C10H10BiN11 in Cmc21 by r2SCAN+rVV10 → computed electronic band gap 3.15 eV
Ba-Ga-Sn compound Ba3Ga2Sn7 in P2/m by r²SCAN → computed electronic band gap 0.00 eV
C5H11NNiO7S in P2_1 by HSE06 → computed electronic band gap 4.95 eV
cesium mercury cadmium chloride (Cs2HgCdCl6) in Fm-3m by HSE06 → computed electronic band gap 1.74 eV
rubidium actinium plutonium telluride (Rb3AcPu2Te6) in C2/m by HSE06 → computed electronic band gap 1.76 eV
Rh(Se2O5)(SeO4) in Cc by HSE06 → computed electronic band gap 1.45 eV
InY8Sb3Te4 in R-3m by r2SCAN+rVV10 → computed electronic band gap 0.00 eV
Pt-Cu-Ga compound Pt5Cu4Ga in P4/mmm by r²SCAN → computed electronic band gap 0.00 eV
IrH2F6 in P2_1/c by r2SCAN+rVV10 → computed electronic band gap 0.68 eV
Sr-Zn-Al compound Sr3Zn7Al2 in R-3m by r²SCAN → computed electronic band gap 0.00 eV
lanthanum nickel platinum carbide (La2NiPtC) in P4/mmm by r²SCAN → computed electronic band gap 0.00 eV
thallium silver aluminum fluoride (Tl2AgAl3F12) in R-3m by r²SCAN → computed electronic band gap 4.16 eV